Within r2SCAN+D3(BJ)-ATM, Ti3Al (P6_3/mmc) (biaxially strained by +1% in the (11-20) plane) is found to have a ΔE vs. the undeformed cell of 2.299 meV atom⁻¹ and an average of the two in-plane principal stresses (tension taken as positive) of 2.294 GPa. eta-AuSn4 (Ccce) (biaxially strained by +1% in the (001) plane) was studied in PET-MAD-S 1.6 (machine-learned potential), where its ΔE vs. the undeformed cell equals 1.199 meV atom⁻¹ and its average of the two in-plane principal stresses (tension taken as positive) equals 0.742 GPa. Within MACE-MPA-0 (machine-learned potential), antiperovskite Ca3SnO (Pm-3m) (+0.75% uniaxial strain along [111]) is found to have a ΔE vs. the undeformed cell of 0.498 meV atom⁻¹ and a uniaxial stress (tension positive) of 0.915 GPa. MgZnHg2Te4 (I-42m) (+3% (001) biaxial strain, out-of-plane dimension fixed) was studied in DFT (PBEsol), where its ΔE vs. the undeformed cell equals 15.48 meV atom⁻¹ and its average of the two in-plane principal stresses (tension taken as positive) equals 2.409 GPa. Within MACE-MPA-0 (machine-learned potential), Ga3Al2PSb4 (R3m) (-2.4% strain applied along the [11-20] axis) is found to have a ΔE vs. the undeformed cell of 3.630 meV atom⁻¹ and a uniaxial stress (tension positive) of -1.714 GPa. Within PET-OMat-S (machine-learned potential), In4Ga2N3As3 (P3m1) (biaxially strained by +1.5% in the (0001) plane) is found to have a ΔE vs. the undeformed cell of 3.044 meV atom⁻¹ and an average of the two in-plane principal stresses (tension taken as positive) of 1.560 GPa. Within GFN1-xTB (tight binding), Ti3TaC2N2 (R-3m) (+2.25% (10-10) biaxial strain, out-of-plane dimension fixed) is found to have a ΔE vs. the undeformed cell of 15.66 meV atom⁻¹ and an average of the two in-plane principal stresses (tension taken as positive) of 11.36 GPa. Y4Co2Sn5 (C2/m) (biaxially strained by -1% in the (010) plane) was studied in SevenNet-0 (machine-learned potential), where its ΔE vs. the undeformed cell equals 1.190 meV atom⁻¹ and its average of the two in-plane principal stresses (tension taken as positive) equals -0.800 GPa. Ag2HgGeSOTe2 (P1) (biaxially strained by -0.5% in the (001) plane) was studied in DFT (PBEsol), where its ΔE vs. the undeformed cell equals 0.166 meV atom⁻¹ and its average of the two in-plane principal stresses (tension taken as positive) equals -0.200 GPa. AlIn3Br12 (C2) (biaxially strained by +0.8% in the (100) plane) was studied in rev-vdW-DF2, where its ΔE vs. the undeformed cell equals 0.476 meV atom⁻¹ and its average of the two in-plane principal stresses (tension taken as positive) equals 0.397 GPa. Within rev-vdW-DF2, Hg2Zn3Te5 (I-4m2) (biaxially strained by +3% in the (001) plane) is found to have a ΔE vs. the undeformed cell of 7.636 meV atom⁻¹ and an average of the two in-plane principal stresses (tension taken as positive) of 1.255 GPa. Sc2CoAl4Ge2 (I4/mmm) (biaxially strained by -2.4% in the (100) plane) was studied in PET-OMat-S (machine-learned potential), where its ΔE vs. the undeformed cell equals 13.61 meV atom⁻¹ and its average of the two in-plane principal stresses (tension taken as positive) equals -5.547 GPa.